DFT results

Q: What does HSE give for interstitial O near the interface of SiO2 on 4H-SiC(1-100) (0.1 Å into the amorphous SiO2 from interface 2, bonded to 3 Si at charge +2, bonded to 2 Si at charge -2, Fermi level at the VBM of 4H-SiC, against O2 molecules) (remark: one site in one model; includes a wider rearrangement of the stack; the defect moves or rebonds away from this site; not checked against measurements)?
A: The formation energy for a defect charge of +1 is -2.48 eV.

Q: What does HISS give for substitutional N on an O site near the amorphous Al2O3/amorphous InGaZnO4 interface (1.4 Å into the amorphous Al2O3 from interface 2, at a site bonded to 3 Al, Fermi level at the VBM of amorphous InGaZnO4, against N2 molecules and O2 molecules) (remark: one site in one model; includes a wider rearrangement of the stack; not converged with the cell's size; not checked against measurements)?
A: The formation energy for a defect charge of +3 is 0.41 eV.